{"formula": "TaAl2", "sg": "P4/mmm", "xc": "TPSS", "volume [Å³/atom]": 21.1}
{"formula": "Al6As5Sb", "sg": "P3m1", "case": "on the lattice of Ga6As5Sb", "xc": "DFT-HSE06", "calculated smallest direct gap [eV]": 1.370}
{"formula": "half-Heusler sodium zinc antimonide", "xc": "DFT-PBEsol", "formation energy [eV/atom]": -0.24}
{"formula": "GaAl3In2As4P2", "sg": "Cm", "xc": "DFT-HSE06", "mean distance from Al to its 4 nearest neighbours [Å]": 2.456, "mean distance from Ga to its 4 nearest neighbours [Å]": 2.473}
{"formula": "AlIn6N6Sb", "sg": "R3m", "xc": "DFT-PBEsol", "remark": "without LO-TO splitting", "highest zone-center phonon [cm-1]": 734}
{"formula": "D022 InPd3", "xc": "vdW-DF", "density of states within about 0.2 eV of the Fermi level [states/eV per atom]": 0.389, "mean Fermi velocity [10⁵ m/s]": 6.732}
{"formula": "ZrNiO3", "sg": "R-3", "case": "+1.5% equibiaxial strain in (10-10), other strain components zero", "xc": "DFT-r2SCAN", "largest spin moment on one atom [μB]": 1.695, "energy relative to the unstrained cell [meV/atom]": 5.753, "mean in-plane stress, positive in tension [GPa]": 5.242}
{"formula": "ZnNiTi4", "sg": "P4/mmm", "xc": "DFT-HSE06", "volume [Å³/atom]": 15.3}
{"formula": "SnCdAg2Se2Te2", "sg": "Fmm2", "xc": "OFR2", "calculated band gap [eV]": 0.00}
{"formula": "La2GeMoO8", "sg": "I-4", "case": "+0.8% (001) biaxial strain", "xc": "DFT-r2SCAN", "static dielectric constant": 16.4}
{"formula": "AlCuCr", "sg": "P4/nmm", "xc": "DFT-HSE06", "density of states within about 0.4 eV of the Fermi level [states/eV per atom]": 0.274}
{"formula": "TiHfZnMgN4", "sg": "P2/m", "xc": "PBEsol+DMFT", "largest lasting moment of a d shell in the paramagnet [μB]": 0.023, "largest instantaneous moment of a d shell [μB]": 1.296}
{"formula": "Sc2Pd2Zn", "sg": "C2/m", "xc": "r2SCAN+SOC", "density of states within about 0.4 eV of the Fermi level [states/eV per atom]": 0.649}
{"formula": "MgZnO2", "sg": "P4/mmm", "case": "at 10 GPa", "xc": "PET-OMat-S (machine-learned potential)", "volume [Å³/atom]": 9.4}
{"formula": "CuPS3", "sg": "P42/mnm", "case": "uniaxial [001] strain of +3.6%, laterally clamped", "xc": "r2SCAN+D4", "lowest optical phonon at the zone centre (negative if imaginary) [cm⁻¹]": 42.65, "mean electronic relative permittivity": 6.632, "long-wavelength refractive index (mean over directions)": 2.575}
{"formula": "MnScAsO", "sg": "P4/nmm", "case": "+1% (001) biaxial strain", "xc": "DFT-PBEsol", "density of states within about 0.2 eV of the Fermi level [states/eV per atom]": 0.369, "spin polarisation near the Fermi level [%]": -43.61, "largest spin moment on one atom [μB]": 1.695, "energy relative to the unstrained cell [meV/atom]": 1.848, "mean in-plane stress, positive in tension [GPa]": 1.951}